Formula  Symmetry  System  Method  Result  experimental value
Nb2Cd3SbP3  R3m, #160  -  DFT-r2SCAN  density of states within about 0.4 eV of the Fermi level 0.573 states/eV per atom  -
HfTiSi4  F222, #22  C_i^{×} center, 36-atom cell  DFT-r2SCAN  density of states within about 0.4 eV of the Fermi level 0.276 states/eV per atom  -
Ba2ZrNbO6  P4/mmm  Cl substituting for O (next to 2 Zr), 8.33% Cl  DFT-PBE  density of states within about 0.4 eV of the Fermi level 0.266 states/eV per atom  -
HfTiS2Se2  P2/m, #10  Ti_Hf^{×} center, 24-atom cell  PBE+D3(BJ)  density of states within about 0.4 eV of the Fermi level 0.208 states/eV per atom  -
MoSiC2  R3m, #160  -  DFT-PBEsol  density of states within about 0.4 eV of the Fermi level 0.485 states/eV per atom  -
HfZr2N3  I4/mmm, #139  C_N center (next to 4 Hf and 2 Zr), 6.67% C  DFT-PBE  density of states within about 0.4 eV of the Fermi level 0.317 states/eV per atom  -
Hf2TiN3  P-3m1, #164  V_Hf^{×} center, 24-atom cell  DFT-PBEsol  density of states within about 0.4 eV of the Fermi level 0.304 states/eV per atom  -
FePd  R-3m, #166  -  DFT-PBE  density of states within about 0.4 eV of the Fermi level 0.960 states/eV per atom; spin polarisation near the Fermi level -66.55 %; largest spin moment on one atom 2.972 μB  FePd (CuAuI type, P4/mmm): ordered moment 2.85 μB (for Fe)
FeNiB2  Amm2, #38  -  DFT-PBEsol  density of states within about 0.4 eV of the Fermi level 0.456 states/eV per atom; spin polarisation near the Fermi level -4.15 %; largest spin moment on one atom 0.887 μB  -
TiNbAl6  P4/mmm, #123  Sn_Al center (next to 8 Al and 4 Nb), 1 in 24  rev-vdW-DF2  density of states within about 0.4 eV of the Fermi level 0.303 states/eV per atom  -
SnSiGe2  R3m, #160  -  DFT-r2SCAN  density of states within about 0.4 eV of the Fermi level 0.042 states/eV per atom  -
SnGeSb2  R3m, #160  Se_Sb center (next to 1 Ge and 3 Sn), 12.5% Se  DFT-PBE  density of states within about 0.4 eV of the Fermi level 0.385 states/eV per atom  -